When KLaRu2O6 [Amm2, no. 38] (biaxial ε∥ = +4.5%, (001) plane) is calculated with MACE-MPA-0+D3(BJ) (machine-learned potential), the strain energy per atom is 40.12 meV/atom and the average in-plane stress (tensile positive) is 11.50 GPa. We ran SevenNet-l3i5 (machine-learned potential) on Si5GeN8 [Pm, no. 6] (biaxial ε∥ = -2.4%, (100) plane) and found that its volume is 10.6 Å^3/atom. When diamond cubic Si [Fd-3m, no. 227] is calculated with PET-OMat-S (machine-learned potential), the B0 is 86 GPa. Measurements on it find a bulk modulus of 98.8 GPa (300 K). We ran vdW-DF on layered Li2MnO3 [C2/m] (+3% biaxial strain in the (001) plane) (remark: doubtful) and found that its average electron effective mass is 4.61 mₑ.